{"compound": "wurtzite AlN in which Zn replaces 8.33% of the cations and O replaces 8.33% of the anions", "system": "stress-free, one quasi-random Al44Zn4N44O4 cell, single domain", "method": "r²SCAN+rVV10", "clamped-ion piezoelectric constant e33 [C/m²]": -0.46, "internal-strain part of the piezoelectric constant e33 [C/m²]": 1.91, "clamped-ion elastic constant C33 [GPa]": 462}